DFT results

rev-vdW-DF2 gives tungsten substituting for vanadium (W_{V}) in CoVTe4 (P-6m2) (1 of 4 replaced) a density of states within about 0.4 eV of the Fermi level of 0.685 states/eV per atom, a spin polarisation near the Fermi level of -9.51 %, a net spin moment of the cell of 1.635 μB and a largest spin moment on one atom of 0.541 μB.
r²SCAN+rVV10 gives orthorhombic W$_2$ZrHf$_2$N$_5$ (Imm2, no. 44) a density of states within about 0.4 eV of the Fermi level of 0.308 states/eV per atom.
DFT (PBE) predicts that a neutral vacant Mg site in rhombohedral RuMgN$_2$ (R3m, no. 160) (periodic cell with 28 atoms) has a density of states within about 0.4 eV of the Fermi level of 0.555 states/eV per atom.
optB88-vdW predicts that hexagonal HfB$_2$ has a density of states within about 0.4 eV of the Fermi level of 0.100 states/eV per atom.
r2SCAN meta-GGA predicts that monoclinic ordered TiGe$_{0.5}$Si$_{1.5}$ (P2/c, no. 13) has a density of states within about 0.4 eV of the Fermi level of 0.328 states/eV per atom.
DFT (PBEsol) gives Ta3NbV2N6 (P321) (remark: doubtful) a density of states within about 0.4 eV of the Fermi level of 0.213 states/eV per atom.
PBE+D3(BJ) gives monoclinic Sn$_4$S$_5$TeSe$_2$ (Pm, no. 6) a density of states within about 0.4 eV of the Fermi level of 0.131 states/eV per atom and an energy of mixing from Sn4S5Se3 and Sn4S5Te3 in the Pm structure of 2.920 meV/atom.
PBE+D3(BJ) predicts that a neutral vacant S site (site 2 of 3) in hexagonal Mo$_3$TaS$_6$Te$_2$ (P-6m2, no. 187) (periodic cell with 36 atoms) has a density of states within about 0.4 eV of the Fermi level of 0.207 states/eV per atom.